First-principles data

DD-r2SCAN gives a Sn–Ga defect pair (Sn_Si–Ga_Si) in Si (most favourable atomic arrangement for each defect charge) (remark: one charge would lose its carrier to a band) a donor level (+/0) above Ev of -0.10 eV, a pressure coefficient of the energy separation from the VBM up to the (+1/0) level of -2 meV/GPa and a pressure derivative of the (+1/0) level depth below the conduction-band minimum of -15 meV/GPa.

r2SCAN predicts that a near-interface O vacancy at the nitrided SiO2/Si(110) interface (distance to interface 1 = 3.4 Å, in a-SiO2, Si coordination number 2) (remark: one site in one model; shallow levels aren't counted) has a Fermi-level-independent charge state within the band gap of Si of 0.00 e.

RPBE//rev-vdW-DF2 gives the elementary step Ru(acac)2(CO)2* → Ru(CH3C(O)CHC(CH2)O)(acac)(CO)2* + H* on Ru(10-15) with 5.9 Al nm⁻² preadsorbed (1.69 nm² cell, acac: acetylacetonate) (remark: the clean surface was searched harder than the layer; the clean surface's value is doubtful; it binds differently on the clean surface) a transition-state energy relative to that on the clean surface, both referenced to the gas phase of -1.52 eV.

ωB97M-V/SMD//B3LYP-D4 gives the first transition state in the aqueous cleavage of the Si-N bond of Si(SiH3)2(NH2)-NHSiH3 (a cluster model of silicon-rich nitride) by OH⁻ (3 further explicit waters, etchant at 1 mol/L, associative path; at this point: Si-O forms) a WBI(Si–N_leaving) of 0.81, an IAO charge on the central Si atom of 0.96 e, an IAO charge q(N) of the leaving atom of -1.16 e and a forming-bond Si–O Wiberg index of 0.11.

LAK on r2SCAN geometries predicts that a Ga atom (bonded to 4 O; 3.35 Å from the defect) at interstitial H (charge -1; as a hydroxyl; nearest metals Zn at 2.3 Å, Ga at 2.4 Å, Ga at 2.5 Å, Zn at 2.6 Å and Ga at 3.3 Å) in amorphous GaZnO_x (Ga/Zn = 2/1) (remark: such values missed their lab check; a learned potential made the glass; it may ionize in a larger cell; metals trap two of the electrons) has a ⁷¹Ga QCC (C_Q) of -14.3 MHz.

r2SCAN-D4//ωB97X-D3(BJ) predicts that the ligand redistribution GeH3Cl(g) + AlH3(g) → GeH4(g) + AlH2Cl(g) (remark: not checked against measurements) has an activation enthalpy at 298 K relative to the separated reactants on the singlet surface of -17.8 kJ mol⁻¹.

HSE06 on r2SCAN geometries gives an O atom (bonded to 2 In, 1 Ga and 1 Zn; 2.96 Å from the defect) at an O vacancy (charge 0; the missing O was bonded to 4 In; nearest metals In at 1.6 Å, In at 1.9 Å, In at 2.0 Å, In at 2.7 Å and In at 3.6 Å) in amorphous In-Ga-Zn-O (In:Ga:Zn = 4:1:1) (remark: such values missed their lab check; a learned potential made the glass; the sign means little, as η is near 1) a ¹⁷O quadrupole coupling C_Q (eQV_zz/h) of -1.94 MHz.

r2SCAN predicts that interstitial Li at the full screw dislocation core in InP (space group F-43m, no. 216) (Burgers vector 1/2⟨110⟩, line along ⟨110⟩, core structure: glide set, reconstructed with a double period, one defect per 16.7 Å of line) (remark: this method missed its lab check in Si) has a binding energy to the dislocation in charge state +1 (positive = attractive) of 0.28 eV.

G0W0@ωB97X-D3(BJ)//ωB97X-D3(BJ) gives gaseous Ir(iPr-amd)(CO)2 (name: dicarbonyl(N,N'-diisopropylacetamidinato)iridium) (remark: not checked against measurements) a binding energy of occupied level 19 counted down from the HOMO, degenerate levels counted once of 15.4 eV, a binding energy of occupied level 20 counted down from the HOMO, degenerate levels counted once of 15.6 eV, a binding energy of occupied level 21 counted down from the HOMO, degenerate levels counted once of 15.6 eV, a binding energy of occupied level 22 counted down from the HOMO, degenerate levels counted once of 15.8 eV, a binding energy of occupied level 23 counted down from the HOMO, degenerate levels counted once of 15.9 eV and a binding energy of occupied level 24 counted down from the HOMO, degenerate levels counted once of 16.6 eV.

r2SCAN+rVV10 gives the reaction GaCl3(g) + H* → GaCl2* + HCl(g) (exchange with a surface group; the two bonds swap partners) at a surface Ge atom on H-terminated Ge(110) (periodic surface cell, 1.36 nm²) a d(Ga–Ge) at the TS (bond formed) of 2.58 angstrom, a d(Cl–H) at the TS (bond formed) of 1.60 angstrom, a TS bond length of the Ge–H bond that is cleaved of 1.99 angstrom, a TS bond length of the Ga–Cl bond that is cleaved of 2.39 angstrom and a lower-bound estimate of the transition structure's imaginary frequency of 845 cm^-1.

r2SCAN molecular dynamics gives the recoil ejection of O from the surface of surface-fluorinated bixbyite Y2O3(111), 3.1 bridging F nm⁻² (momentum imparted along the outward normal to O lying 0.55 Å below the uppermost atom and held to the surface by 3 O-Y bonds, 1.94 nm² surface cell at 0 K) (remark: not checked against measurements) an estimated kinetic energy remaining in the outward motion of O once free of the surface, given a recoil of 10.79 eV of 0.45 eV and an estimated kinetic energy remaining in the outward motion of O once free of the surface, given a recoil of 13.78 eV of 3.59 eV.

HSE06 on r2SCAN geometries gives an In atom (bonded to 6 O; 3.76 Å from the defect) at an O vacancy holding two H (charge +2; as one H on metal and a hydroxyl; the missing O was bonded to 1 In and 3 Zn; nearest metals Zn at 1.9 Å, Zn at 2.0 Å, In at 2.2 Å, Zn at 2.2 Å and Zn at 2.8 Å) in amorphous InZnO_x (In/Zn = 1/2) (remark: such values missed their lab check, which had only other elements; a learned potential made the glass; the sign means little, as η is near 1) a quadrupole coupling constant C_Q of ¹¹⁵In of -157 MHz.

ωB97X-D3(BJ) predicts that gaseous MoCl5(hmds)⁻ (doublet, anion of: (bis(trimethylsilyl)amido)pentachloromolybdenum) has a shortest distance from the central molybdenum atom to a ligand chlorine atom of 2.329 angstrom, a longest center-to-ligand Mo–Cl distance of 2.419 angstrom, a molybdenum–nitrogen distance of 1.895 angstrom, a narrowest Cl–Mo–Cl angle of 83 deg, a largest ∠Cl–Mo–Cl of 174 deg and a smallest angle subtended at molybdenum by its chlorine and nitrogen neighbours of 86 deg.

r2SCAN gives an extra Ru atom in amorphous MgAl2O4 (charge +1, mean over cells' lowest sites) (remark: a learned potential made the glass) an atoms-in-molecules (AIM) charge on Ru of 0.59 e and a total magnetization of 3 Bohr magnetons.

r2SCAN gives F interstitial in an electrode/dielectric/electrode stack of (001)-oriented monoclinic HfO2 between TiN(111) (1.3 Å from the terminating plane of the electrode at interface 1, density per area 6.3×10¹³ cm⁻²) (remark: one site in one model) a change in the electrode's Bader electron count caused by the defect of -0.42, a d_min of the F atom (bond to Ti) of 2.070 angstrom and a Q_Bader(F) of -0.84 e.

r2SCAN predicts that a Mg atom occupying a Ga lattice site (Mg_Ga) in beta-Ga2O3 (space group C2/m, no. 12) (charge -1, at a 6-fold site of Ga, Cs symmetry, atom: the defect's Mg, with 6 O as neighbours) has a largest eigenvalue of the on-site force-constant matrix (all other atoms held fixed) of 13.9 eV/Å², an intermediate principal value of the onsite force-constant tensor Φii (all other atoms clamped) of 13.6 eV/Å² and a minimum principal value of the onsite force-constant tensor Φii (all other atoms clamped) of 9.70 eV/Å².

r2SCAN+rVV10//rev-vdW-DF2 predicts that the reaction Ru(EtCp)2* → Ru(cyclo[C(CHCH3)CHCHCHCH])(EtCp)* + H* on Al-terminated RuAl(100) precovered with 1.9 CH3CH(CH2)CH3 per nm² (1.61 nm² cell) (remark: the same calculation in rev-vdW-DF2 missed its lab check on clean surfaces' barriers) has an intrinsic activation energy of the surface step, from the adsorbed reactant of 1.28 eV and a transition-state energy relative to that on the clean surface, both referenced to the gas phase of -0.33 eV.

TASK gives V_O with NH added, near the amorphous Al2O3/amorphous InGaZnO4 interface (1.5 angstroms inside the InGaZnO4 (amorphous) from interface 1) (remark: one site in one model; a metastable level in HSE06; the passivant doesn't stay bonded at the defect; includes a wider rearrangement of the stack; an unsure charge correction; the same calculation in HSE06 missed its lab check) an ε(+5/+4) − E_VBM, a-InGaZnO4 of 1.44 eV.

optB88-vdW//rev-vdW-DF2 gives the reaction Ti(CH3)Cl3* → Ti(CH2)Cl3* + H* on Al-terminated γ-TiAl(110) precovered with 8.8 Cl per nm² (cell cross-section 1.37 nm^2) (remark: the same calculation in rev-vdW-DF2 missed its lab check on clean surfaces' barriers; the surface itself rearranges; the layer rearranges into a lower form than its reference; an adsorbed state may be short-lived; the layer has a lower arrangement that the search missed; counts from the reactant's rearranged layer; the search may have missed a lower arrangement of the layer; may include a further rebuilding of the surface; the layer is metastable) an intrinsic activation energy of the surface step, from the adsorbed reactant of 1.39 eV.

transition-state theory on r2SCAN+rVV10 gives the reaction Si-Si + HCl → Si-Cl + H-Si of one molecule with one Si-Si bond in amorphous Si40O70 cell representing SiOₓ at x = 1.75 (one 2.3 Å Si–Si bond chosen for a low-energy product, attacked Si bonded to 3 O and 1 Si, leaving Si bonded to 3 O and 1 Si at 110°, 110° and 111° to the bond) (remark: not checked against measurements; the glass is a bond-switching model; other bonds change too; may be several orders of magnitude too high; the highest of 2 saddles; no tunnelling or back reaction) an intrinsic rate constant at 25 °C with the molecule in place at the bond (log10 of the value in s⁻¹) of -27.4 and a log10 per-bond rate (s⁻¹, equilibrated with 1 bar of gas, 25 °C) of -27.5.

r2SCAN gives RuSi (space group Pm-3m, no. 221) (under uniaxial tension along [221], all other stress components relaxed) an elastic strain energy per atom under a tensile strain of 1% of 0.8 meV atom⁻¹, an elastic strain energy per atom under a tensile strain of 2.5% of 5.2 meV atom⁻¹ and an elastic strain energy per atom under a tensile strain of 5% of 20.8 meV atom⁻¹.

rev-vdW-DF2 predicts that an ordered monolayer of the carboxylic acid C7H6O2 (R-COOH → RCOO* + ½ H2, R = phenyl) on clean palladium (111) surface (3.81 × 10¹⁴ molecules/cm², 2 per cell) (remark: this kind of calculation missed its lab check; r2SCAN+rVV10's magnetism here may be an artefact) has a SAM thickness (uncoated surface's top atom to molecules' top atom, H atoms excluded) of 6.9 angstrom.

r2SCAN on HSE06 geometries gives Ge on C's site next to Mg on C's site in C (space group Fd-3m) (charge -1, spin 1/2, about Cs symmetry, nucleus: C with 4 C at 1.51 to 1.55 Å, 4.37 Å from the atom with the most spin, mean of 2 alike) (remark: in a test radical the isotropic part was over 25% off the all-electron value) a ¹³C Fermi contact term a of 16.6 MHz and a b(¹³C) (where A∥ = a + 2b) of 1.18 MHz.

DD-r2SCAN predicts that a Mo–Al defect pair (Mo_In–Al_In) in bixbyite In2O3 (most favourable atomic arrangement for each defect charge) (remark: not checked against measurements) has a relaxation volume at charge +3, Fermi level at the top of the valence band of -9.5 Å3, a relaxation volume in charge state +3 with the Fermi level at the conduction band minimum of 7.6 Å3, a lower bound over defect orientations of the formation energy change per unit tensile biaxial strain in the (001) plane, charge +3, Fermi level at VBM of 98 meV/%, a max. slope of formation energy vs. (001) biaxial tensile strain across orientational variants of the defect, q = +3, EF = VBM of 128 meV/%, a rate of change of the formation energy with uniaxial-stress tensile strain along [110], q = +3, Fermi energy at the valence band edge, lowest value over orientations of 13 meV/% and a max ∂E_form/∂ε for [110] uniaxial stress, tension positive, maximum taken over orientations, charge state q = +3, εF = VBM of 76 meV/%.

PBE0-D3(BJ)//ωB97X-D3(BJ) gives the gas-phase ligand exchange WOCl4 + Ga(CH3)3 → WO(CH3)Cl3 + Ga(CH3)2Cl (remark: not checked against measurements) a reaction enthalpy ΔHr (298 K) of -47.9 kJ mol⁻¹.

one-shot HSE06 on r2SCAN+rVV10 orbitals and geometries gives a free-standing (011) film of 8 cation layers cut from polar orthorhombic (Pca21) Hf0.5Zr0.5O2 (polar axis c, Hf and Zr in alternate planes, with 3 × (O added as a peroxide) on each face per 37 Å² cell) (remark: this method missed its lab check; the k-mesh can miss a band edge) an IP (bulk VBM, P⁺ surface) of 8.53 eV and a bulk-based ionization potential (IP) of the negative polar face of 9.70 eV.

G0W0@ωB97X-D3(BJ)//ωB97X-D3(BJ) predicts that gaseous IF2 (name: iodine difluoride) (remark: not checked against measurements) has a binding energy of occupied level 13 counted down from the HOMO, degenerate levels counted once of 24.0 eV and a binding energy of occupied level 14 counted down from the HOMO, degenerate levels counted once of 35.9 eV.

DD-r2SCAN gives a Pt atom occupying a Si lattice site (Pt_Si) in 3C-SiC (net spin moment: 2 μB for charge 0, 3 μB for charge -1) (remark: the spin is unsure) a configuration coordinate displacement ΔQ for the 0/-1 transition of 0.74 amu^½ Å and a largest atom displacement on changing charge state, 0/-1 of 0.06 angstrom.

r2SCAN predicts that a free-standing 0.71 nm thick (111) film of Ag (space group Fm-3m) (3 atomic layers, with 6.9 H atoms/nm² adsorbed in an ordered layer on the top face, 300 K, current along [10-1]) (remark: not checked against measurements; the adsorbed layer is unstable against desorbing as molecules) has a ballistic electrical conductance per unit transverse length of 4.68 G₀/nm, an area-normalized ballistic conductance of 0.510 ×10¹⁵ S/m², a ballistic conductance per unit area relative to bulk of 0.562, a conductivity normalised by its bulk value at the same constant τ of 0.398 and a ballistic conductance relative to the clean film along the same crystal direction of 0.533.

transition-state theory on rev-vdW-DF2//r2SCAN+rVV10 predicts that the ligand transfer F* + AlCl(CH3)2 → Cl* + AlF(CH3)2, which hands Cl to the added Zr atom (originally bonded to 6 F) on β-ZrF4(100) with one added ZrF4 unit (1.54 nm^2 surface supercell) (remark: r2SCAN+rVV10 missed its lab check on barriers; a higher saddle may lie on the way; a lower path may exist; the products lie above the transition state; the saddle may be that of another motion) has a log10 of the rate coefficient in s⁻¹ for crossing the activation barrier from the adsorbed state, 150 °C of 8.6, a log10 of the rate coefficient in s⁻¹ for crossing the activation barrier from the adsorbed state, 250 °C of 9.5 and a log10 of the rate coefficient in s⁻¹ for crossing the activation barrier from the adsorbed state, 350 °C of 10.0.

HSE06 + one-dimensional multiphonon theory predicts that a H–C defect pair (H_i–C_Si) in zinc-blende SiGe (atomically ordered alloy, net magnetization 1 μB/cell (q = 0), 0 μB/cell (q = -1), metastable structure at q = -1) (remark: the same atoms are lower as another defect; such values missed their lab check badly, and real capture can be far faster) has an electron capture cross-section σn at 300 K via direct multiphonon emission, defect charge q = 0 before capture of 5.6e-14 cm², an electron capture cross-section σn at 150 K via direct multiphonon emission, defect charge q = 0 before capture of 9.1e-14 cm², an electron capture cross-section σn at 450 K via direct multiphonon emission, defect charge q = 0 before capture of 3.9e-14 cm², an electron capture coefficient Cn at 300 K by direct multiphonon capture, initial charge state 0 of 1.1e-06 cm³/s and a thermal activation energy of σn near 300 K, electron capture at q = 0 of -0.02 eV.

r2SCAN on rescaled RPBE geometries predicts that diffusion of interstitial Br in Co (space group Fm-3m, no. 225) (ferromagnetic, path in which Br displaces a lattice Co atom and takes its site) (remark: not checked against measurements; the small cell strains the interstitial, raising its energy; the small cell strains the saddle, raising its energy; this functional tends to overestimate metals' moments) has a migration barrier for 3D diffusion without ZPE correction of 0.62 eV and a migration energy Em for three-dimensional diffusion including RPBE ZPE of 0.62 eV.